Computed values

According to mBJ, CaSrPt2O6 (space group P-6m2) has a hole mass (harmonic mean over directions) of 2.106 m_e.

According to AM05, rutile TiO₂ has a hole mass (harmonic mean over directions) of 3.567 m_e. Experimentally, TiO2 (anatase, I41/amd) has a hole mass of 0.8 m_e.